compound; space group; case; method; remark; mean electronic relative permittivity; long-wavelength refractive index (mean over directions)
Ga2PAs; P-4m2; -0.5% equibiaxial strain in (100); PBEsol; doubtful; 11.97; 3.459